crystal & space group & case & observed & method & computed band gap [eV] \\
\hline
SrPtGe3 & I4mm & at 5 GPa & SrPtGe3 (BaNiSn3 type, I4mm) at ambient pressure: band gap 0 eV (a metal, no gap) & DFT (LDA) & 0.00 \\